Computed values

Compound & Case & Functional & Remark & Result \\
\hline
non-crystalline InGaZnO$_4$ formed by cooling at 270 kelvin per picosecond & Zn atom (bonded to 4 O at 1.88 to 2.13 Å), sample 4, generated by quenching, no defect introduced & HSE06 on r²SCAN geometries & such values missed their lab check; a learned potential made the glass & electric quadrupole interaction constant C_Q(⁶⁷Zn) -25.4 MHz \\
a-In–Ga–Zn–O with cation ratio In:Ga:Zn = 1:3:6 & Zn atom (bonded to 4 O; 2.54 Å from the defect) at interstitial H (charge -1; as a hydroxyl; nearest metals Zn at 2.4 Å, Zn at 2.5 Å, Zn at 2.6 Å, Ga at 2.6 Å and Zn at 3.0 Å) & HSE06 on r²SCAN geometries & such values missed their lab check; a learned potential made the glass; metals trap two of the electrons, and in HSE06 such forms are almost never as stable as charge +1; includes a lasting rearrangement of the glass & electric quadrupole interaction constant C_Q(⁶⁷Zn) -23.7 MHz \\
a-In–Ga–Zn–O with cation ratio In:Ga:Zn = 2:1:2 & Zn atom (bonded to 3 O; to 4 O without the defect; 2.66 Å from the defect) at an O vacancy (charge +2; the missing O was bonded to 1 In and 3 Zn; nearest metals Zn at 1.8 Å, Zn at 2.7 Å, In at 3.1 Å, Zn at 3.5 Å and Ga at 3.6 Å) & r²SCAN & such values missed their lab check; a learned potential made the glass; includes a lasting rearrangement of the glass & electric quadrupole interaction constant C_Q(⁶⁷Zn) 47.4 MHz; quadrupolar asymmetry 0.75 \\
gallium zinc oxide (amorphous, 1 Ga per 5 Zn) & Zn atom (bonded to 4 O; 3.94 Å from the defect) at an O vacancy holding one H (charge -1; as H on metal; the missing O was bonded to 2 Ga and 1 Zn; nearest metals Ga at 1.7 Å, Zn at 1.8 Å, Ga at 2.5 Å, Zn at 3.1 Å and Zn at 3.3 Å) & r²SCAN & such values missed their lab check; a learned potential made the glass; metals trap two of the electrons, and in HSE06 such forms are almost never as stable as charge +1 & electric quadrupole interaction constant C_Q(⁶⁷Zn) 20.2 MHz; quadrupolar asymmetry 0.77 \\
indium zinc oxide (amorphous, 1 In per 1 Zn) & Zn atom (bonded to 5 O at 1.94 to 2.48 Å), sample 4, generated by quenching, no defect introduced & LAK on r²SCAN geometries & such values missed their lab check; a learned potential made the glass & electric quadrupole interaction constant C_Q(⁶⁷Zn) 16.0 MHz \\
a-In–Ga–Zn–O with cation ratio In:Ga:Zn = 3:1:2 & Zn atom (bonded to 4 O; 2.82 Å from the defect) at interstitial H (charge -1; as H on metal; nearest metals In at 1.8 Å, Zn at 1.8 Å, In at 2.8 Å, Zn at 2.8 Å and Zn at 3.0 Å) & r²SCAN & such values missed their lab check; a learned potential made the glass; usually not the lowest form at this charge; includes a lasting rearrangement of the glass & electric quadrupole interaction constant C_Q(⁶⁷Zn) -16.5 MHz; quadrupolar asymmetry 0.07 \\
indium zinc oxide (amorphous, 1 In per 5 Zn) & Zn atom (bonded to 4 O; 3.45 Å from the defect) at interstitial H (charge +1; as a hydroxyl; nearest metals Zn at 2.5 Å, Zn at 2.5 Å, Zn at 2.6 Å, Zn at 2.7 Å and Zn at 2.8 Å) & HSE06 on r²SCAN geometries & such values missed their lab check; a learned potential made the glass; includes a lasting rearrangement of the glass & electric quadrupole interaction constant C_Q(⁶⁷Zn) -13.8 MHz \\
gallium zinc oxide (amorphous, 1 Ga per 2 Zn) & Zn atom (bonded to 4 O; 2.15 Å from the defect) at an O vacancy (charge +2; the missing O was bonded to 2 Ga and 2 Zn; nearest metals Zn at 1.6 Å, Zn at 2.1 Å, Ga at 2.4 Å, Ga at 2.9 Å and Zn at 3.1 Å) & HSE06 on r²SCAN geometries & such values missed their lab check; a learned potential made the glass; includes a lasting rearrangement of the glass & electric quadrupole interaction constant C_Q(⁶⁷Zn) 39.4 MHz \\
amorphous In-Ga-Zn oxide (In:Ga:Zn = 2:3:1) & Zn atom (bonded to 3 O and 1 H; to 4 O without the defect; 1.70 Å from the defect) at an O vacancy holding two H (charge 0; as two H on metals; the missing O was bonded to 1 In and 2 Ga; nearest metals Ga at 1.8 Å, In at 2.1 Å, Ga at 2.5 Å, Zn at 3.3 Å and Ga at 3.4 Å) & r²SCAN & such values missed their lab check; a learned potential made the glass & electric quadrupole interaction constant C_Q(⁶⁷Zn) 19.4 MHz; quadrupolar asymmetry 0.65 \\
amorphous In-Ga-Zn oxide (In:Ga:Zn = 4:2:3) & Zn atom (bonded to 5 O at 2.00 to 2.19 Å), defect-free, quenched sample 1 & r²SCAN & such values missed their lab check; a learned potential made the glass & electric quadrupole interaction constant C_Q(⁶⁷Zn) 17.9 MHz; quadrupolar asymmetry 0.52 \\
amorphous In-Ga-Zn oxide (In:Ga:Zn = 5:1:6) & Zn atom (bonded to 4 O at 1.90 to 2.03 Å), defect-free, quenched sample 3 & r²SCAN & such values missed their lab check; a learned potential made the glass & electric quadrupole interaction constant C_Q(⁶⁷Zn) -19.2 MHz; quadrupolar asymmetry 0.69 \\
indium zinc oxide (amorphous, 1 In per 3 Zn) & Zn atom (bonded to 3 O at 1.87 to 1.91 Å), sample 3, generated by quenching, no defect introduced & LAK on r²SCAN geometries & such values missed their lab check; a learned potential made the glass & electric quadrupole interaction constant C_Q(⁶⁷Zn) 52.0 MHz \\
gallium zinc oxide (amorphous, 1 Ga per 1 Zn) & Zn atom (bonded to 5 O; 2.99 Å from the defect) at an O vacancy (charge +2; the missing O was bonded to 2 Ga and 2 Zn; nearest metals Ga at 2.5 Å, Zn at 2.6 Å, Zn at 3.0 Å, Ga at 3.1 Å and Zn at 3.1 Å) & LAK on r²SCAN geometries & such values missed their lab check; a learned potential made the glass & electric quadrupole interaction constant C_Q(⁶⁷Zn) -15.0 MHz \\
a-In–Ga–Zn–O with cation ratio In:Ga:Zn = 1:1:4 & Zn atom (bonded to 4 O; 3.74 Å from the defect) at an O vacancy holding one H (charge -1; as H on metal; the missing O was bonded to 1 Ga and 2 Zn; nearest metals Zn at 1.6 Å, Zn at 1.7 Å, Zn at 2.1 Å, Zn at 2.2 Å and Zn at 3.3 Å) & HSE06 on r²SCAN geometries & such values missed their lab check; a learned potential made the glass; it may ionize in a larger cell; metals trap two of the electrons, and in HSE06 such forms are almost never as stable as charge +1; includes a lasting rearrangement of the glass & electric quadrupole interaction constant C_Q(⁶⁷Zn) -22.9 MHz \\
amorphous In-Ga-Zn oxide (In:Ga:Zn = 1:3:2) & Zn atom (bonded to 4 O; 3.50 Å from the defect) at an O vacancy (charge +2; the missing O was bonded to 1 In, 1 Ga and 1 Zn; nearest metals Zn at 2.4 Å, In at 2.9 Å, Ga at 3.2 Å, Ga at 3.3 Å and Ga at 3.4 Å) & r²SCAN & such values missed their lab check; a learned potential made the glass & electric quadrupole interaction constant C_Q(⁶⁷Zn) -17.3 MHz; quadrupolar asymmetry 0.71 \\
amorphous In-Zn oxide (In:Zn = 1:2) & Zn atom (bonded to 3 O and 1 H; to 4 O without the defect; 1.69 Å from the defect) at an O vacancy holding one H (charge -1; as H on metal; the missing O was bonded to 1 In and 3 Zn; nearest metals In at 1.9 Å, Zn at 1.9 Å, Zn at 2.3 Å, Zn at 2.4 Å and Zn at 3.6 Å) & LAK on r²SCAN geometries & such values missed their lab check; a learned potential made the glass; it may ionize in a larger cell; metals trap two of the electrons, and in HSE06 such forms are almost never as stable as charge +1 & electric quadrupole interaction constant C_Q(⁶⁷Zn) 11.3 MHz \\
amorphous In-Ga-Zn oxide (In:Ga:Zn = 1:1:2) & Zn atom (bonded to 4 O at 1.93 to 2.04 Å), defect-free, quenched sample 2 & r²SCAN & such values missed their lab check; a learned potential made the glass & electric quadrupole interaction constant C_Q(⁶⁷Zn) 22.0 MHz; quadrupolar asymmetry 0.47 \\